[MVS] titanium telluride (Ti3Te4) (space group C2/m), (110)-oriented surface, 3.6 Å film: density of states within about 0.2 eV of the Fermi level = 1.874 states/eV per atom
[r²SCAN] As2In6PSb3 (space group P1), indium-site lead (Pb(In)) (site 5 of 6), 1 in 12: lattice constant a = 4.473 Å, lattice constant b = 7.794 Å, lattice constant c = 11.83 Å, mean distance from the doped site to its 4 nearest neighbours = 2.855 Å, change in volume per atom = 1.616 %
[BEEF-vdW] Ti2CN (space group P3m1), Mo substituting for Ti (site 1 of 6), 1 in 24 (remark: doubtful: it includes the strain energy of another functional's geometry): substitution energy = 2.36 eV
[r²SCAN] Ca-Rh-Al compound Ca2RhAl3 (space group R-3m), calcium-site tantalum (Ta(Ca)), 1 in 8: density of states within about 0.4 eV of the Fermi level = 0.521 states/eV per atom
[MACE-MPA-0 (machine-learned potential)] zirconium titanium nitride (ZrTiN2) (space group P-3m1), neutral zirconium vacancy (V(Zr)) (site 1 of 2), 48-atom cell, from the pure elements: defect formation energy = 3.03 eV
[PET-OMAD-S (machine-learned potential)] Mo-Ir-Rh compound MoIr6Rh (space group P-6m2), neutral nitrogen at an interstitial site (N(i)), 24-atom cell, from the pure elements: defect formation energy = 2.58 eV
[evGW0@PBEsol] CGe4Si5 (space group I-4), neutral silicon on the germanium site (Si(Ge)), 40-atom cell: theoretical widest gap near the Fermi level = 0.954 eV, theoretical gap between filled and empty levels = 0.954 eV
[GGA-PBEsol] yttrium tetraboride (YB4) (space group P4/mbm), yttrium-site bismuth (Bi(Y)), 1 in 8: substitution energy = 5.44 eV
[DD-r²SCANH] thortveitite-type YDS, silicon-site ruthenium (Ru(Si)), 25% Ru: theoretical widest gap near the Fermi level = 4.857 eV, theoretical gap between filled and empty levels = 4.857 eV
[r²SCAN] Cd2Zn3S3Se2 (space group Imm2), (100) surface, 7.9 Å film: theoretical smallest direct gap = 2.230 eV
[GGA-PBEsol] Ba-Ca-Mg compound BaCa2Mg9 (space group C2/m), magnesium-site copper (Cu(Mg)) (site 2 of 3), 1 in 27: density of states within about 0.4 eV of the Fermi level = 0.651 states/eV per atom
[r²SCAN+rVV10] MoS5Te3W3 (space group P3m1), tellurium-site bismuth (Bi(Te)) (site 1 of 3), 1 in 9: lattice constant a = 3.283 Å, lattice constant c = 26.52 Å, mean distance from the doped site to its 3 nearest neighbours = 2.895 Å, change in volume per atom = 0.016 %
[PET-MAD-S 1.6+D3(BJ) (machine-learned potential)] strontium magnesium fluoride (SrMg2F6) (space group P-31m): energy of formation = -4.00 eV per atom
[HSE] scandium indium sulfide (Sc2InS) (space group R-3m), (11-20)-oriented surface, 5.3 Å film (remark: doubtful: it includes the strain energy of another functional's geometry): surface energy = 1.19 J/m²
[HSE] tungsten molybdenum carbide (W3MoC4) (space group P-6m2): theoretical band gap = 0.00 eV
[HSE] In4Al2P3As3 (space group P3m1): theoretical widest gap near the Fermi level = 1.404 eV, theoretical gap between filled and empty levels = 1.404 eV
[GGA-PBEsol] FrK2AgAu2Bi2 (space group C2/m): mean electron mass = 0.16 electron masses
[r²SCAN-L] Br2CdFTl (space group P21/m), two-dimensional crystal, 2 layers: electron affinity = 3.07 eV
[r²SCAN+D3(BJ)-ATM] Mo3S2Se8W2 (space group Cm), two-dimensional crystal, 1 layer: mean electron mass = 0.46 electron masses
[HSE] francium thallium iodide (FrTl3I4) (space group Cmmm), neutral thallium vacancy (V(Tl)) (site 2 of 2), 32-atom cell: theoretical widest gap near the Fermi level = 3.395 eV, theoretical gap between filled and empty levels = 0.000 eV
[PET-OMat-S (machine-learned potential)] Zr-Ti-Pd-Au compound Zr5Ti3Pd2Au2 (space group Imm2): energy of formation = -0.41 eV per atom
[GW (G₀W₀@r²SCAN)] K2ZnGe2O6 (space group C2221): theoretical widest gap near the Fermi level = 5.579 eV, theoretical gap between filled and empty levels = 5.579 eV
[HSE] potassium lithium copper chloride (KLiCu2Cl4) (space group I222), (001)-oriented surface, 16.0 Å film: ionization potential = 6.28 eV
[PET-OMAD-S (machine-learned potential)] La-Ag-Cu compound LaAgCu (space group C2/m): lowest optical phonon at the zone centre (negative if imaginary) = 81.95 cm⁻¹
[PBEsol+DMFT] Co-Ni-Cu compound CoNiCu (space group P4mm): largest lasting moment of a d shell in the paramagnet = 1.151 μB, largest instantaneous moment of a d shell = 1.683 μB, mass enhancement of the quasiparticles = 2.802
[GGA-PBEsol] AuSnAs (space group P1), neutral Sn vacancy, 36-atom cell: theoretical gap between filled and empty levels = 0.000 eV
[WC] PbTi2O5 (space group Pmmn), (100) surface, 9.3 Å film: electron affinity = 2.68 eV
[GGA-PBEsol] zirconium nickel sulfide (Zr4NiS8) (space group C2/m): theoretical band gap = 0.00 eV
[HISS] Al4Ga4Se5Te3 (space group P3m1), tellurium-site phosphorus (P(Te)) (site 1 of 3), 1 in 9: theoretical widest gap near the Fermi level = 0.707 eV, theoretical gap between filled and empty levels = 0.332 eV, largest spin moment on one atom = 0.321 μB
[r²SCAN] Mn-Co-Ni compound Mn2CoNi (space group I-4m2), manganese-site iron (Fe(Mn)) (site 1 of 2), 1 in 16 (remark: doubtful: it relaxed to a cell whose proportions differ from the given one's by over 8%): density of states within about 0.4 eV of the Fermi level = 0.692 states/eV per atom, spin polarisation near the Fermi level = -40.99 %, net spin moment of the cell = 76.86 μB, largest spin moment on one atom = 3.676 μB
[r²SCAN] HgS3SeZn3 (space group Amm2): mean electron mass = 0.14 electron masses
[r²SCAN] 5H-AlCaSi, calcium-site zirconium (Zr(Ca)) (site 3 of 3), 1 in 15: density of states within about 0.4 eV of the Fermi level = 0.312 states/eV per atom